Simulation summary

a single Pt adatom on Cu(111) under 1.5% of biaxial compression by transition-state theory on r²SCAN+rVV10 (remark: not checked against measurements; only a scale, as the barrier is under 3 kT) → hop frequency per pathway in the easiest direction at 25 °C 3.6e+11 s⁻¹, hop frequency per pathway in the easiest direction at 100 °C 5.1e+11 s⁻¹, hop frequency per pathway in the easiest direction at 250 °C 7.3e+11 s⁻¹, hop frequency per pathway in the easiest direction at 400 °C 9e+11 s⁻¹
individual Co adatom on the (2×1) reconstruction of Si(100) with all dimer atoms singly H-terminated by transition-state theory on HSE06//r²SCAN+rVV10 with r²SCAN+rVV10's prefactor (remark: the same calculation in r2SCAN+rVV10 missed its lab check on barriers; it lies within the top layers, so is no ordinary adatom; the saddle lies beneath the surface) → hop frequency per pathway in the easiest direction at 25 °C 390 s⁻¹, hop frequency per pathway in the easiest direction at 100 °C 44000 s⁻¹, hop frequency per pathway in the easiest direction at 250 °C 9.9e+06 s⁻¹, hop frequency per pathway in the easiest direction at 400 °C 2e+08 s⁻¹
isolated Pt atom adsorbed on the basal plane of single-layer 1T-PtS2 by transition-state theory on rev-vdW-DF2 with r²SCAN+rVV10's prefactor (remark: the same calculation in r2SCAN+rVV10 missed its lab check on barriers; only a scale, as the barrier is under 3 kT) → hop frequency per pathway in the easiest direction at 400 °C 1.8e+11 s⁻¹
lone Mg ad-atom on Pt(111) by transition-state theory on RPBE with r²SCAN+rVV10's prefactor (remark: the same calculation in r2SCAN+rVV10 missed its lab check on barriers) → hop frequency per pathway in the easiest direction at 25 °C 2.6e+10 s⁻¹, hop frequency per pathway in the easiest direction at 100 °C 6.9e+10 s⁻¹
single Fe adatom on uncoated AlN(10-10) by transition-state theory on r²SCAN+rVV10 (remark: this method missed its lab check on barriers; a lower route may have been missed) → hop frequency per pathway in the easiest direction at 25 °C 6.3e+06 s⁻¹, hop frequency per pathway in the easiest direction at 100 °C 8.4e+07 s⁻¹, hop frequency per pathway in the easiest direction at 250 °C 1.6e+09 s⁻¹, hop frequency per pathway in the easiest direction at 400 °C 8.4e+09 s⁻¹
single Pd adatom on uncoated RuAl(110) by transition-state theory on RPBE with rev-vdW-DF2's prefactor (remark: the same calculation in r2SCAN+rVV10 missed its lab check on barriers) → hop frequency per pathway in the easiest direction at 25 °C 170000 s⁻¹, hop frequency per pathway in the easiest direction at 100 °C 4.5e+06 s⁻¹, hop frequency per pathway in the easiest direction at 250 °C 1.9e+08 s⁻¹, hop frequency per pathway in the easiest direction at 400 °C 1.6e+09 s⁻¹
a single In adatom on Ru(10-10) by transition-state theory on RPBE with PBEsol's prefactor (remark: the same calculation in r2SCAN+rVV10 missed its lab check on barriers; the slab's magnetism may be an artefact) → hop frequency per pathway in the easiest direction at 25 °C 8.6e+09 s⁻¹, hop frequency per pathway in the easiest direction at 100 °C 2.7e+10 s⁻¹, hop frequency per pathway in the easiest direction at 250 °C 9.7e+10 s⁻¹
single W adatom on monolayer h-BN under 3% of biaxial tension by transition-state theory on rev-vdW-DF2 (remark: the same calculation in r2SCAN+rVV10 missed its lab check on barriers; the saddle is unconfirmed; assumes that the spin changes freely along the path; functionals disagree on its spin; the prefactor is assumed, and may be tenfold off) → hop frequency per pathway in the easiest direction at 25 °C 9.3e+10 s⁻¹, hop frequency per pathway in the easiest direction at 100 °C 2.7e+11 s⁻¹
a single B adatom on Au(111) by transition-state theory on r²SCAN+rVV10 (remark: this method missed its lab check on barriers; only a scale, as the barrier is under 3 kT) → hop frequency per pathway in the easiest direction at 400 °C 1e+12 s⁻¹
one In atom adsorbed on the (111) face of TiN terminated by NH in place of every atom of the next N plane by transition-state theory on rev-vdW-DF2 with r²SCAN+rVV10's prefactor (remark: the same calculation in r2SCAN+rVV10 missed its lab check on barriers; an idealized termination) → hop frequency per pathway in the easiest direction at 25 °C 5.4e+08 s⁻¹, hop frequency per pathway in the easiest direction at 100 °C 2.9e+09 s⁻¹, hop frequency per pathway in the easiest direction at 250 °C 2e+10 s⁻¹, hop frequency per pathway in the easiest direction at 400 °C 5.9e+10 s⁻¹
a single Ga adatom on monolayer WSe2 by transition-state theory on PBEsol with r²SCAN+rVV10's prefactor (remark: the same calculation in r2SCAN+rVV10 missed its lab check on barriers) → hop frequency per pathway in the easiest direction at 25 °C 1.7e+09 s⁻¹, hop frequency per pathway in the easiest direction at 100 °C 6.7e+09 s⁻¹, hop frequency per pathway in the easiest direction at 250 °C 3.2e+10 s⁻¹, hop frequency per pathway in the easiest direction at 400 °C 7.7e+10 s⁻¹
single adsorbed zirconium atom on bare (0001)-oriented theta-TaN terminated by its tantalum plane by transition-state theory on r²SCAN+rVV10 with rev-vdW-DF2's prefactor (remark: this method missed its lab check on barriers; the program warned about an electronic state; the slab's magnetism may be an artefact) → hop frequency per pathway in the easiest direction at 25 °C 3.4e+08 s⁻¹, hop frequency per pathway in the easiest direction at 100 °C 2e+09 s⁻¹, hop frequency per pathway in the easiest direction at 250 °C 1.4e+10 s⁻¹, hop frequency per pathway in the easiest direction at 400 °C 4.3e+10 s⁻¹
lone W ad-atom on Pd(100) by transition-state theory on r²SCAN+rVV10 with PBEsol's prefactor (remark: this method missed its lab check on barriers; the adatom is metastable, as it's lower once it enters or rearranges the surface; the slab's magnetism may be an artefact) → hop frequency per pathway in the easiest direction at 25 °C 3.6e-25 s⁻¹, hop frequency per pathway in the easiest direction at 100 °C 1e-17 s⁻¹, hop frequency per pathway in the easiest direction at 250 °C 3e-09 s⁻¹, hop frequency per pathway in the easiest direction at 400 °C 0.00015 s⁻¹
a single Cl adatom on bare MgO(100) by transition-state theory on HSE06//r²SCAN+rVV10 with r²SCAN+rVV10's prefactor (remark: the same calculation in r2SCAN+rVV10 missed its lab check on barriers) → hop frequency per pathway in the easiest direction at 25 °C 2300 s⁻¹, hop frequency per pathway in the easiest direction at 100 °C 130000 s⁻¹, hop frequency per pathway in the easiest direction at 250 °C 1.4e+07 s⁻¹, hop frequency per pathway in the easiest direction at 400 °C 1.8e+08 s⁻¹
a single Si adatom on Rh(100) by transition-state theory on r²SCAN+rVV10 (remark: this method missed its lab check on barriers; the program warned about an electronic state) → hop frequency per pathway in the easiest direction at 25 °C 8.6e-11 s⁻¹, hop frequency per pathway in the easiest direction at 100 °C 3.6e-06 s⁻¹, hop frequency per pathway in the easiest direction at 250 °C 0.66 s⁻¹, hop frequency per pathway in the easiest direction at 400 °C 550 s⁻¹
single Co adatom on Mo(110) with 0.25 ML Cu substituted into the top layer by transition-state theory on r²SCAN+rVV10 (remark: not checked against measurements; functionals disagree on its spin; the added element's arrangement is assumed; the prefactor is assumed, and may be tenfold off) → hop frequency per pathway in the easiest direction at 25 °C 2600 s⁻¹, hop frequency per pathway in the easiest direction at 100 °C 250000 s⁻¹, hop frequency per pathway in the easiest direction at 250 °C 4.9e+07 s⁻¹, hop frequency per pathway in the easiest direction at 400 °C 9.8e+08 s⁻¹